Crystal, Space group, Case, Theory, Remark, Result
AlPd3PtNi3, C2/c, -, HSEsol, doubtful, magnetization M 0.40 Bohr magnetons per atom
GaInHf4N2, P-6m2, "C substitutional on N (CN), substituted fraction x = 1/8", r2SCAN+rVV10, -, electronic density of states near the Fermi level (within about 0.4 eV) 0.312 states/eV per atom
Ag2RbCl3, -, "slab cut parallel to the (010) plane, slab thickness of about 8 Å, indexed in the ordered cell, Ag atoms nearest the surface replaced with Au", GGA-PBEsol, -, mean nearest-neighbor separation 2.631 Å; out-of-plane distance between the outermost atoms 5.960 Å; substituent–host NN distance in the slab 2.470 Å
RuWHfC, P-6m2, "neutral W interstitial (W_i), periodic cell with 32 atoms", GGA-PBEsol, -, electronic density of states near the Fermi level (within about 0.4 eV) 0.545 states/eV per atom
Ga2SeS, P2/m, "free-standing 2D crystal, 1 monolayer", r2SCAN+D3(BJ), doubtful, directional harmonic mean hole mass ⟨1/mh*⟩⁻¹ 3.243 m_e
NiPdScMg, F-43m, "neutral Sc-on-Mg antisite (ScMg), 32-atom supercell, referenced to the pure elements", MACE-MPA-0 (machine-learned potential), -, E_f -0.45 eV
HgCdMg2SeTe3, Pm, -, r²SCAN, -, mean separation ⟨d⟩ between cadmium and its 4 closest neighbors 2.801 Å; mean separation ⟨d⟩ between mercury and its 4 closest neighbors 2.803 Å
AgScTe2, R3m, "neutral Ag-on-Te antisite (AgTe) (4-fold site), 28-atom supercell, referenced to the pure elements", HSE, doubtful: it includes the strain energy of another functional's geometry, E_f 3.65 eV
CoNb2TiHf3Sb2, Amm2, -, r2SCAN+rVV10, -, V/N 18.9 A^3/atom
R-phase FeBiO3, -, "Sr substitutional on Bi (SrBi), substituted fraction x = 1/8", GGA-PBEsol, doubtful: the cell isn't fully relaxed, total spin moment per cell 3 μ_B; maximum local spin moment 3.494 μ_B
VKS2O8, C2/m, -, LDA+U, -, maximum local spin moment 1.837 μ_B
CrIr, P4/mmm, "(101) surface, 4.3 Å film", WC, -, workfunction 5.10 eV
C15 Al2Yb, -, "Cd substitutional on Al (CdAl), substituted fraction x = 1/16", BEEF-vdW, doubtful: it includes the strain energy of another functional's geometry, substitution energy 0.36 eV
MnFe2MgN, P4/mmm, -, r2SCAN+rVV10, -, V/N 12.0 A^3/atom
YIr2Si2, P4/nmm, "Zn substituting for Si (5-fold site), 25% Zn", r²SCAN, -, unit-cell edge length a 4.182 Å; unit-cell parameter c 9.735 Å; average bond length at the dopant site (5 nearest neighbors) 2.510 Å; relative change in mean atomic volume 2.478 %
Pt5Al, Cmmm, "(010) surface, 5.8 Å film", r2SCAN+SOC, -, electronic density of states near the Fermi level (within about 0.2 eV) 0.831 states/eV per atom